Simulation summary

Calculations on the etch step SF6(g) → 3 F (each on 1 W) + SF3 (near the surface, with no covalent bond to it), where the SF3 is held as a cation (SF6 breaking its S-F bond) on bare tungsten (110) facet (1.13 nm² slab cell) with r2SCAN+rVV10 yield a Bader charge of the reacting W atom at the transition state of 0.07 e, a Bader charge of the reacting S atom at the transition state of 3.67 e and a Bader charge of the reacting F atom at the transition state of -0.65 e.